Compound; Space group; System; Functional; CBM effective mass [m_e]
Ga1 La1 Se1 Te1; Pm, #6; 2/2 SL; MS-PBEl; 0.49